Simulation summary

1. α-cristobalite SiO2(101) with 4.9 Q³ silanols/nm², C atom (in C6H17HfN2Se; bonded to 3 H and C; one of 2 alike) of the adsorbed product of the step O-Hf(NEtMe)3* + H2Se → O-Hf(NEtMe)2(SeH)* + HNEtMe (earlier: Hf(NEtMe)4 binds at O-H and loses NEtMe as HNEtMe), 0.61 nm⁻² coverage: PBEsol ΔSCF on r2SCAN+rVV10 geometries (remark: not checked against measurements; the product may have lower forms) C 1s core-level shift vs. C bound to 3 H and another C in gas-phase TEMAH -0.42 eV